Simulation summary

CoSi8Ti7 (#6) | GGA-PBEsol | cell volume per atom: 14.1 Å³/atom
S4TiZr (#166) | PET-MAD-S 1.6 (machine-learned potential) | cell volume per atom: 18.1 Å³/atom
CrFe3Ge8 (C222) | DFT-LDA | cell volume per atom: 13.5 Å³/atom
AsB2In2P3 (#25) | WC | cell volume per atom: 18.4 Å³/atom
Mo3S8W (#25) | MACE-MPA-0+D3(BJ) (machine-learned potential) | cell volume per atom: 17.9 Å³/atom
Al2O6SrZr (#155) | rigid-ion Morse (force field) | cell volume per atom: 10.4 Å³/atom
stannite-type CdCu2SiTe4 | PET-OMAD-S (machine-learned potential) | cell volume per atom: 27.5 Å³/atom
NbTaSi2 (Pmm2), at 2.5 GPa | MACE-MPA-0 (machine-learned potential) | cell volume per atom: 15.4 Å³/atom